DFT results

| compound | system | method | remark | result |
|---|---|---|---|---|
| AlH(CH3)2 on Al-terminated Ni2Al3(10-11) | - | detailed balance with unit sticking on r²SCAN+rVV10//rev-vdW-DF2 | the same calculation in rev-vdW-DF2 missed its lab check on binding energies | log10(kd/s⁻¹) for desorption at 200 °C -2.9; log10(kd/s⁻¹) for desorption at 300 °C 0.6; log10(kd/s⁻¹) for desorption at 400 °C 2.9 |
| adsorbate-free AlN(10-10) | ordered monolayer of the alcohol C10H5F17O (R-OH → RO* + H*, R = 1H,1H,2H,2H-perfluorodecyl, H* on a surface anion), 2.59 molecules per square nanometre, with 2 in the computational cell | rev-vdW-DF2 | this kind of calculation missed its lab check | monolayer height, measured from the uncoated surface's highest atom to the molecules' highest atom with H omitted 10.9 angstrom |